Calculations on In4Fe [Im-3m] (spiral magnetic structure, 120° turn angle) with DFT (PBEsol) yield a mean nearest-neighbour distance of 2.635 Å. Calculations on L10 MnNi (cell parameters taken from RuMn) with DFT (PBEsol) yield a mean nearest-neighbour distance of 2.574 Å and an average nearest-neighbor distance at the 12-coordinate Ni site of 2.586 Å. With DFT (PBEsol), we obtain for Ti6CrSb2 [Amm2] (+2% uniaxial strain along [001], other dimensions held) a mean nearest-neighbour distance of 2.641 Å, a d_min(Sb–first shell) of 2.839 Å and a longest Sb bond length in the first coordination shell of 2.858 Å. Calculations on HfSc2Mg2 [I4/mmm] (cell parameters taken from Mg2Sc2Ti) with DFT (r2SCAN) yield a mean nearest-neighbour distance of 3.081 Å and an average nearest-neighbor distance at the 12-coordinate Hf site of 3.147 Å. Calculations on orthorhombic SnWO4 (shear strain of +1.2% between the [010] and [001] directions) with hybrid DFT (HSE06) yield a mean nearest-neighbour distance of 1.889 Å, a d_min(W–first shell) of 1.793 Å and a longest W bond length in the first coordination shell of 2.147 Å. With DFT (r2SCAN), we obtain for Ni2TiLaGe2 [P-3m1] (+3% biaxial strain in (0001), no Poisson relaxation) a mean nearest-neighbour distance of 2.630 Å, a d_min(Ge–first shell) of 2.471 Å and a longest Ge bond length in the first coordination shell of 2.838 Å. With hybrid DFT (HSE06), we obtain for Ag2HgSiSe3Te [Cm] (+1.5% biaxial strain in the (010) plane, other dimensions held) a mean nearest-neighbour distance of 2.483 Å, a d_min(Se–first shell) of 2.297 Å and a longest Se bond length in the first coordination shell of 2.785 Å. Calculations on Mo3W2Nb4 [P-3m1] (+1% biaxial strain in (0001), no Poisson relaxation) with DFT (r2SCAN) yield a mean nearest-neighbour distance of 2.747 Å, a d_min(W–first shell) of 2.701 Å and a longest W bond length in the first coordination shell of 2.836 Å.